Computed values

Within r2SCAN with the coupling to phonons, HoRh2Ge2 (I4/mmm) is found to have a r2SCAN Sommerfeld coefficient of 9.04 mJ/(mol K²).

Hf5C4O (C2/m) was studied in r2SCAN with the coupling to phonons, where its r2SCAN Sommerfeld coefficient equals 7.22 mJ/(mol K²).

Within r2SCAN with the coupling to phonons, BaRhCu2 (R3m) is found to have a r2SCAN Sommerfeld coefficient of 5.06 mJ/(mol K²).